crystal	system	functional	remark	surface stress along the cell's 5.26 Å edge (positive if tensile) [N/m]	magnitude of the shear surface stress along the cell's 5.26 Å edge [N/m]
slab model of the monoclinic Hf0.5Zr0.5O2 (010) surface (P21/c, free-standing, 6 cation layers)	alternate-plane Hf/Zr ordering, ε_biaxial = +3%, bare surfaces	r²SCAN+rVV10	not checked against measurements	2.70	0.21